First-principles data

r2SCAN meta-GGA predicts that the (10-10) facet of Sn3AuCa3Ge2 in No. 189 (film thickness 6.5 Å) has a density of electronic states g(E) within roughly 0.2 eV on either side of the Fermi level of 0.261 states/eV per atom.
HSE06 hybrid DFT predicts that Cu8In in I4/mmm has a density of electronic states g(E) within roughly 0.2 eV on either side of the Fermi level of 0.240 states/eV per atom.
HSE06 hybrid DFT gives a (001) film of ScAs (about 14 Å thick, with Lu for the outermost Sc) a density of electronic states g(E) within roughly 0.2 eV on either side of the Fermi level of 0.074 states/eV per atom.
r²SCAN+SOC gives YCa3 in No. 129 a density of electronic states g(E) within roughly 0.2 eV on either side of the Fermi level of 1.269 states/eV per atom.
r2SCAN meta-GGA gives the (110) facet of ZrYN2 in No. 123 (film thickness 4.7 Å) a density of electronic states g(E) within roughly 0.2 eV on either side of the Fermi level of 0.445 states/eV per atom.
r²SCAN+SOC predicts that the (010) facet of InCu2Pt3 in No. 65 (film thickness 6.0 Å) has a density of electronic states g(E) within roughly 0.2 eV on either side of the Fermi level of 0.475 states/eV per atom.
mBEEF predicts that a thin (11-20)-oriented layer of Al2AgAu2Sr (thickness of about 9 Å, with substitution of the outermost Ag by Mg) (remark: doubtful) has a density of electronic states g(E) within roughly 0.2 eV on either side of the Fermi level of 0.396 states/eV per atom.
DFT-LDA predicts that WAs2 in No. 12 has a density of electronic states g(E) within roughly 0.2 eV on either side of the Fermi level of 0.398 states/eV per atom.
r2SCAN meta-GGA gives the (10-10) facet of Al3Ga2RuSc3 in No. 189 (film thickness 17.2 Å) a density of electronic states g(E) within roughly 0.2 eV on either side of the Fermi level of 0.593 states/eV per atom.
HSE06 hybrid DFT predicts that a (110) film of MnCoPtGa (about 8 Å thick) has a density of electronic states g(E) within roughly 0.2 eV on either side of the Fermi level of 0.282 states/eV per atom, a spin polarization around the Fermi energy of -9.51 % and a largest local spin magnetic moment μ_spin of 4.291 μB.
r²SCAN+SOC predicts that the (10-10) facet of La2AsTe in No. 166 (film thickness 11.4 Å) has a density of electronic states g(E) within roughly 0.2 eV on either side of the Fermi level of 0.514 states/eV per atom.
r²SCAN+SOC predicts that the (101) facet of Y2SiSe in No. 141 (film thickness 10.3 Å) has a density of electronic states g(E) within roughly 0.2 eV on either side of the Fermi level of 0.101 states/eV per atom.
r²SCAN+rVV10 predicts that the (001) facet of AlW5Ta6 in No. 71 (film thickness 20.5 Å) has a density of electronic states g(E) within roughly 0.2 eV on either side of the Fermi level of 0.660 states/eV per atom.
r2SCAN meta-GGA predicts that Ga2CuPtCa in No. 119 has a density of electronic states g(E) within roughly 0.2 eV on either side of the Fermi level of 0.460 states/eV per atom.
r²SCAN+rVV10 gives the (101) surface of Pt2Ni3Al5 in P4/mmm (5.8 Å film) (remark: doubtful) a density of electronic states g(E) within roughly 0.2 eV on either side of the Fermi level of 0.517 states/eV per atom.
r2SCAN meta-GGA predicts that the (100) facet of AgCa5 in No. 12 (film thickness 12.1 Å) (remark: doubtful) has a density of electronic states g(E) within roughly 0.2 eV on either side of the Fermi level of 1.133 states/eV per atom.